| compound | space group | case | method | remark | surface energy [J/m^2] |
|---|---|---|---|---|---|
| TiPd2Zn | Fm-3m | (110) facet | PBEsol | - | 1.7 |
| W3MnSi8 | P4/mmm | (111) surface | r2SCAN | - | 2.0 |
| Ni2Pd3 | R-3m | (01-15) facet | r2SCAN | - | 1.6 |
| Mn3Ni24Ge4Sb | Pm-3m | (100) facet | r2SCAN | - | 2.1 |
| Mn3TiTc2O9 | Cc | (201) surface | r²SCAN+U | may be polar | 1.4 |
| Bi2Mg9Te6 | I213 | (110) facet | r²SCAN+rVV10 | may be polar | 0.4 |
| cubic perovskite strontium ferrate(IV) | Pm-3m | (110) facet | r2SCAN | - | 1.0 |
| ThCo3 | R-3m | (10-11) facet | r2SCAN | - | 1.6 |
| TiTaB2N | P3m1 | (10-11) facet | PBEsol | - | 3.1 |
| Mn3CuPo4 | I-42m | (110) facet, no spin | r2SCAN | - | 0.3 |
| ordered WGe0.5Si1.5 | Pmma | (010) facet | r2SCAN | - | 2.3 |
| AlO(NO3) | P21 | (30-1) facet | r2SCAN | - | 0.5 |
| TcOsB4 | P-6m2 | (21-30) facet | r2SCAN | - | 3.3 |
| LaFe5P3 | Cmcm | (021) facet | r2SCAN | - | 1.6 |
| MnCoRhAs | F-43m | (110) surface | r2SCAN | - | 1.3 |
| KCuNiF6 | P4/nmm | (211) surface | r²SCAN+U | - | 0.7 |
| orthorhombic barium disilicide | - | (100) facet | r2SCAN | - | 0.5 |
| Co3Ni4B3 | P63mc | (21-30) surface | PBEsol | - | 2.9 |
| BaTmCuFeO5 | P4mm | (103) facet | r²SCAN+U | may be polar | 1.1 |
| Ba3CaO4 | Amm2 | (010) surface | r2SCAN | - | 0.6 |
| Ni2Pd11Sb2 | C2/m | (111) facet | r2SCAN | - | 1.5 |
| LaRh2Ga2 | P4/nmm | (104) facet | r2SCAN | - | 1.4 |
| ScNiSb | F-43m | (311) facet, no spin | r2SCAN | perhaps lowered by a distortion | 0.4 |
| sodium tellurite | P21/c | (001) facet | r2SCAN | - | 0.3 |